Computed values

Formula & Symmetry & System & Theory & Remark & Result \\
\hline
rhombohedral Zr₃Si₃N₈ & No. 146 & boron on the silicon site (B_Si), 1 of 6 replaced & GGA-PBE & - & net spin magnetisation per cell 0.999 Bohr magnetons; maximum site-projected spin moment 0.374 Bohr magnetons \\
monoclinic FeTi₂S₂Se₂(110) & No. 12 & 9.7 Å thick film & GGA-PBE & doubtful & vacuum work function 4.7 eV \\